DFT results

Formula, System, Theory, net unpaired spin on all silicon atoms combined [electrons], net unpaired spin on all vanadium atoms combined [electrons]
c-silicon, "substitutional vanadium dopant, charge state -1, S = 1, approximately Td symmetry", DD-PBE0 on HSE06 geometries, -0.04, 2.04